| Crystal | Case | Functional | Remark | Minimum energy thermochemically required for the reaction at 0 K [eV] |
|---|---|---|---|---|
| P⁻ + O channel of DEA to gaseous PO | - | r2SCAN-D4//ωB97X-D3(BJ) | not checked against measurements | 5.32 |
| the gas-phase dissociative electron attachment e⁻ + Hdmae → (CH3)2NCHCH2OH + H⁻ | parent molecule: 2-dimethylaminoethanol | CCSD(T)//ωB97X-D3(BJ) | not checked against measurements | 3.20 |
| the gas-phase ion-pair formation e⁻ + CoH(CO)4 → CoH(CO)3⁻ + CO⁺ + e⁻ | - | ωB97M-V//ωB97X-D3(BJ) | not checked against measurements; the double hybrid and the other functionals disagree | 14.00 |
| gas-phase dissociative electron attachment e⁻ + Rh(NH2)(chd) → Rh(NH2)⁻ + chd | chd: 1,3-cyclohexadiene | ωB97M-V//ωB97X-D3(BJ) | not checked against measurements; spin-contaminated | 1.98 |
| the gas-phase dissociative ionization e⁻ + MoF3Cl → MoF2Cl + F⁺ + 2 e⁻ | - | CCSD(T)//ωB97X-D3(BJ) | not checked against measurements | 21.84 |
| gas-phase dissociative electron attachment e⁻ + InH2(NMe2) → InH(NMe2)⁻ + H | - | B2GP-PLYP-D3(BJ)//ωB97X-D3(BJ) | not checked against measurements | 1.34 |
| gas-phase ion-pair formation e⁻ + BH3(PMe3) → BH2(PMe3)⁺ + H⁻ + e⁻ | - | CCSD(T)//ωB97X-D3(BJ) | not checked against measurements | 9.01 |
| gas-phase dissociative electron attachment e⁻ + Ir(CO)(CNMe) → Ir(CO)⁻ + CNMe | CNMe: methyl isocyanide | B2GP-PLYP-D3(BJ)//ωB97X-D3(BJ) | not checked against measurements; includes a large, rough spin-orbit shift | 0.96 |
| the gas-phase dissociative electron attachment e⁻ + InH3(PH3) → InH2(PH3)⁻ + H | - | CCSD(T)//ωB97X-D3(BJ) | not checked against measurements | 1.86 |
| the gas-phase ion-pair formation e⁻ + ZrCl3Br → ZrCl2Br⁺ + Cl⁻ + e⁻ | - | CCSD(T)//ωB97X-D3(BJ) | not checked against measurements | 9.17 |
| gas-phase ion-pair formation e⁻ + PhNHMe → C7H8N⁺ (SMILES C[N]c1ccccc1) + H⁻ + e⁻ | parent molecule: N-methylaniline | r2SCAN-D4//ωB97X-D3(BJ) | not checked against measurements | 10.57 |
| gas-phase dissociative ionization e⁻ + MoOCl(OEt) → MoO(OEt)⁺ + Cl + 2 e⁻ | - | r2SCAN-D4//ωB97X-D3(BJ) | not checked against measurements | 12.01 |
| the gas-phase dissociative electron attachment e⁻ + TeCl(OEt) → Te(OEt) + Cl⁻ | - | B2GP-PLYP-D3(BJ)//ωB97X-D3(BJ) | not checked against measurements | -0.82 |
| the gas-phase dissociative electron attachment e⁻ + SrCl2 → SrCl⁻ + Cl | - | ωB97M-V//ωB97X-D3(BJ) | not checked against measurements | 3.78 |
| gas-phase dissociative electron attachment e⁻ + InMeCl2 → InCl2⁻ + CH3 | - | r2SCAN-D4//ωB97X-D3(BJ) | not checked against measurements | -0.80 |
| the gas-phase dissociative electron attachment e⁻ + WO2Me2 → WO2Me⁻ + CH3 | - | r2SCAN-D4//ωB97X-D3(BJ) | not checked against measurements | 1.71 |
| gas-phase dissociative electron attachment e⁻ + GeCl3(NHtBu) → GeCl3 + NHtBu⁻ | - | B2GP-PLYP-D3(BJ)//ωB97X-D3(BJ) | not checked against measurements | 2.73 |
| gas-phase DEA reaction SbCl₂ + e⁻ → SbCl⁻ + Cl | - | B2GP-PLYP-D3(BJ)//ωB97X-D3(BJ) | not checked against measurements | 1.70 |
| formation of the SiCl(OH)₂⁺/OH⁻ ion pair in electron collisions with free SiCl(OH)₃ molecules | - | r2SCAN-D4//ωB97X-D3(BJ) | not checked against measurements | 11.17 |
| the gas-phase dissociative electron attachment e⁻ + RuCl(OH) → Ru(OH)⁻ + Cl | - | B2GP-PLYP-D3(BJ)//ωB97X-D3(BJ) | not checked against measurements; a ground state's spin is unsure | 3.20 |
| neutral loss of CO on electron ionization of gaseous Ru(CO)(PH₃) (products: Ru(PH₃)⁺ + CO + 2 e⁻) | - | B2GP-PLYP-D3(BJ)//ωB97X-D3(BJ) | not checked against measurements; a ground state's spin is unsure | 8.57 |
| the gas-phase dissociative electron attachment e⁻ + Co(CO)(NO)(CNMe) → Co(CO)(CNMe)⁻ + NO | CNMe: methyl isocyanide | PBE0-D3(BJ)//ωB97X-D3(BJ) | not checked against measurements; a ground state's spin is unsure | 1.15 |
| ion-pair process [CuF]2(g) + e⁻ → CuF⁺(g) + CuF⁻(g) + e⁻ | - | r2SCAN-D4//ωB97X-D3(BJ) | not checked against measurements; the double hybrid and the other functionals disagree | 10.97 |
| gas-phase dissociative ionization e⁻ + SiF2(OMe) → SiF(OMe) + F⁺ + 2 e⁻ | - | r2SCAN-D4//ωB97X-D3(BJ) | not checked against measurements | 22.28 |
| gas-phase dissociative attachment (e + Pt(CO)₂(NH₃) → NH₃ + Pt(CO)₂⁻) | - | ωB97M-V//ωB97X-D3(BJ) | not checked against measurements | -0.38 |
| F⁻ formation from gaseous SeOF₂ by electron-induced ion-pair dissociation, leaving SeOF⁺ | - | B2GP-PLYP-D3(BJ)//ωB97X-D3(BJ) | not checked against measurements | 10.09 |
| gas-phase dissociative ionization e⁻ + MoCp2 → MoCp⁺ + Cp + 2 e⁻ | - | ωB97M-V//ωB97X-D3(BJ) | not checked against measurements | 11.18 |
| the gas-phase dissociative ionization e⁻ + Co(SiH3)(CO) → Co(SiH3) + CO⁺ + 2 e⁻ | - | B2GP-PLYP-D3(BJ)//ωB97X-D3(BJ) | not checked against measurements | 15.43 |
| dissociative electron ionisation of an isolated InH₂F molecule giving neutral InH₂, F⁺ and 2 outgoing electrons | - | B2GP-PLYP-D3(BJ)//ωB97X-D3(BJ) | not checked against measurements | 22.44 |
| gas-phase dissociative ionization e⁻ + IrCp(CO)(CNMe) → IrCp(CO)⁺ + CNMe + 2 e⁻ | CNMe: methyl isocyanide | PBE0-D3(BJ)//ωB97X-D3(BJ) | not checked against measurements | 10.05 |
| the gas-phase dissociative ionization e⁻ + InMe3(OH2) → InMe3 + H2O⁺ + 2 e⁻ | - | PBE0-D3(BJ)//ωB97X-D3(BJ) | not checked against measurements | 12.76 |
| the gas-phase dissociative ionization e⁻ + SiF4(py) → SiF3(py) + F⁺ + 2 e⁻ | py: pyridine | B2GP-PLYP-D3(BJ)//ωB97X-D3(BJ) | not checked against measurements | 23.14 |